Calculated properties

When Y4Fe3Al16 [P4/mmm, no. 123] is calculated with r2SCAN, the enthalpy of formation is -0.38 eV per atom.

When lanthanum dodecaboride [Fm-3m, no. 225] is calculated with r2SCAN, the enthalpy of formation is -0.19 eV per atom.

We ran LDA on Hf15TaC8N8 [P1, no. 1] and found that its enthalpy of formation is -1.58 eV per atom.

We ran optB88-vdW on 1T-platinum diselenide [P-3m1, no. 164] and found that its enthalpy of formation is -0.38 eV per atom.

When MoGe [P213] is calculated with r2SCAN, the enthalpy of formation is -0.07 eV per atom.

We ran r2SCAN on MgPdAl6 [P4/mmm, no. 123] and found that its enthalpy of formation is -0.19 eV per atom.

We ran r2SCAN on HgSb2O6 [P-31m, no. 162] and found that its enthalpy of formation is -1.28 eV per atom.

When LiSr4Ag3 [Pmm2, no. 25] is calculated with r2SCAN+rVV10, the enthalpy of formation is -0.19 eV per atom.

When Ba6VO8 [Fm-3m] is calculated with r2SCAN, the enthalpy of formation is -2.71 eV per atom.

When Ho5Pt2Te2 [Cmce, no. 64] is calculated with r2SCAN, the enthalpy of formation is -1.37 eV per atom.

When Sc31InO32(O2)16 [Cm, no. 8] is calculated with r2SCAN, the enthalpy of formation is -3.09 eV per atom.

We ran r2SCAN on Ag8Hg3Ge4WO16 [P1, no. 1] and found that its enthalpy of formation is -0.87 eV per atom.

When Zn3PI2Br [Pm, no. 6] is calculated with r2SCAN+rVV10, the enthalpy of formation is -0.60 eV per atom.

We ran r2SCAN on CaGa4O7 [C2/c, no. 15] and found that its enthalpy of formation is -2.31 eV per atom.

We ran r2SCAN on erbium monosilicide [Pnma, no. 62] and found that its enthalpy of formation is -0.90 eV per atom.

When brownmillerite-type Ca2MnAlO5 is calculated with r2SCAN, the enthalpy of formation is -3.00 eV per atom.

We ran r2SCAN on Ir32In15AlB32 [C2/m] and found that its enthalpy of formation is -0.24 eV per atom.

We ran r2SCAN on Mn5Fe [Cmmm, no. 65] and found that its enthalpy of formation is 0.05 eV per atom.

We ran r2SCAN+rVV10 on LaScPt [P4/nmm, no. 129] and found that its enthalpy of formation is -0.96 eV per atom.

We ran r2SCAN+rVV10 on CuMnTe4 [P2_1/c, no. 14] and found that its enthalpy of formation is -0.21 eV per atom.

We ran r2SCAN on Mg6AgIn3 [P21/m] and found that its enthalpy of formation is -0.11 eV per atom.

We ran r2SCAN+rVV10 on In2SnSe4 [C2/m, no. 12] and found that its enthalpy of formation is -0.58 eV per atom.

We ran B3LYP on ordered Au2Se0.0625S0.9375 [P-43m, no. 215] and found that its enthalpy of formation is -0.27 eV per atom.

When CsCl-type nickel beryllide is calculated with r2SCAN, the enthalpy of formation is -0.46 eV per atom.

We ran r2SCAN on NaAg7Al8S16 [I-4] (no spin) and found that its enthalpy of formation is -0.98 eV per atom.

We ran r2SCANh on Ag2Hf(PO4)2 [P-3] and found that its enthalpy of formation is -2.29 eV per atom.

We ran r2SCAN on ScHf7B16 [P6/mmm, no. 191] (NM calculation) and found that its enthalpy of formation is -1.08 eV per atom.

We ran r2SCAN on Sc4SbTe3 [P63/mmc] and found that its enthalpy of formation is -1.31 eV per atom.

When KNaTiO3 [C2/c] is calculated with r2SCAN+rVV10, the enthalpy of formation is -2.71 eV per atom.

We ran r2SCAN+rVV10 on CaBi2O4 [C2/m, no. 12] and found that its enthalpy of formation is -1.89 eV per atom.

When Fe7InN2 [Fm-3m, no. 225] is calculated with r2SCAN, the enthalpy of formation is 0.00 eV per atom.

We ran r2SCAN on DyNbO4 [C2/c] and found that its enthalpy of formation is -3.48 eV per atom.